Formula  Case  Functional  Remark  Result
CN(ads) → C(ads) + N(ads) on Rh(100)  -  optB88-vdW//rev-vdW-DF2  the same calculation in rev-vdW-DF2 missed its lab check  activation barrier from the adsorbed reactant 1.76 eV
dissociation of Al(CH3CH(CH2)CH3)3Cl* into Al(CH3CH(CH2)CH3)2Cl* and CH3CH(CH2)CH3* on Al-terminated Ni2Al3(10-11)  -  r2SCAN+rVV10//rev-vdW-DF2  the same calculation in rev-vdW-DF2 missed its lab check; an earlier saddle may be higher  activation barrier from the adsorbed reactant 0.55 eV
H-transfer step from adsorbed CH3C(O)2CHC(CH)O to the Ir(100) surface, CH3C(O)2CHC(CH)O* → CH3C(O)2CHC(C)O* + H*  -  r2SCAN+rVV10//rev-vdW-DF2  the same calculation in rev-vdW-DF2 missed its lab check  activation barrier from the adsorbed reactant 0.86 eV
reaction N2O* → N2* + O* on Ru(0001) precovered with 2.9 TMM per nm²  1.02 nm² cell, tmm: trimethylenemethane  r2SCAN+rVV10//rev-vdW-DF2  the same calculation in rev-vdW-DF2 missed its lab check on clean surfaces' barriers; the saddle has no imaginary mode on a rigid slab; the saddle is mainly another motion than the bond's breaking  activation barrier from the adsorbed reactant 0.28 eV; reverse activation barrier from the separately adsorbed products 2.96 eV; energy of the transition state relative to the gas-phase reactant -1.03 eV; energy of the transition state less that on the clean surface, both relative to the gas 0.41 eV
step 1,3-cyclohexadiene* → cyclo[CH2CHCHCHCHCH]* + H* on Mo(110) bearing a precoverage of 5.3 I atoms per nm²  1.12 nm² cell, chd: 1,3-cyclohexadiene  rev-vdW-DF2  this method missed its lab check on clean surfaces' barriers; the layer rearranges into a higher form than its reference, and a lower one may exist  activation barrier from the adsorbed reactant 0.15 eV; energy of the transition state less that on the clean surface, both relative to the gas 2.15 eV
reaction Cu(hfac)2* → Cu(CF3C(O)CC(CF3)O)(hfac)* + H* on Al/Cu-terminated θ-CuAl2(101)  hfac: hexafluoroacetylacetonate  r2SCAN+rVV10//rev-vdW-DF2  the same calculation in rev-vdW-DF2 missed its lab check; a bond is so stretched that an adsorbate may be little more than its pieces; the surface itself rearranges; the barrier may be far too high, as the path may not begin at the reactant's lowest pose; it probably has a faster way to split  activation barrier from the adsorbed reactant 1.72 eV
the reaction SiBrI2* → SiI2* + Br* on Mo/Si-terminated tetragonal MoSi2(110)  -  r2SCAN+rVV10//rev-vdW-DF2  the same calculation in rev-vdW-DF2 missed its lab check  activation barrier from the adsorbed reactant 0.34 eV
reaction AlH3(N(CH3)3)* → AlH2(N(CH3)3)* + H* on Al-terminated RuAl(100) precovered with 7.4 CO per nm²  in-plane cell area 1.07 nm²  rev-vdW-DF2  this method missed its lab check on clean surfaces' barriers  activation barrier from the adsorbed reactant 1.12 eV; energy of the transition state relative to the gas-phase reactant -1.35 eV; energy of the transition state less that on the clean surface, both relative to the gas -0.12 eV
surface reaction SiH2F2_ads → SiH2F_ads + F_ads on Ti5Si3(0001), Si/Ti termination  -  RPBE//rev-vdW-DF2  the program warned about an electronic state; the barrier may be too low, as DFT didn't follow the whole path  activation barrier from the adsorbed reactant 0.27 eV; energy of the transition state relative to the gas-phase reactant -1.29 eV
reaction CoCp(CO)2* → Co(CO)2* + (Cp)* on Si-terminated CoSi2(111) precovered with 6.1 I per nm²  in-plane cell area 1.49 nm²  r2SCAN+rVV10//rev-vdW-DF2  the same calculation in rev-vdW-DF2 missed its lab check on clean surfaces' barriers; the layer rearranges into a higher form than its reference, and a lower one may exist; the search may have missed a lower arrangement of the layer; a lower path may have been missed; only an estimate, as no saddle converged; DFT didn't follow the whole path  activation barrier from the adsorbed reactant 1.57 eV; energy of the transition state relative to the gas-phase reactant 0.98 eV
reaction AlH(dmap)* → Al(dmap)* + H* on Al/Cu-terminated η2-CuAl(001) (axes b < c < a)  dmap: 1-dimethylamino-2-propoxide  rev-vdW-DF2  this method missed its lab check  activation barrier from the adsorbed reactant 0.67 eV